First-principles data

We ran HSE06 on r2SCAN geometries on interstitial Au at the perfect screw dislocation in Si in Fd-3m (Burgers vector 1/2⟨110⟩, line along ⟨110⟩, core structure: glide set, reconstructed with a double period, one defect per 15.4 Å of line) (remark: the same calculation in r2SCAN missed its lab check) and found that its defect–dislocation binding energy at E<sub>F</sub> = E<sub>V</sub> + 0.22 eV, positive for attraction is 2.11 eV and its defect–dislocation binding energy at E<sub>F</sub> = E<sub>V</sub> + 0.95 eV, positive for attraction is 2.60 eV.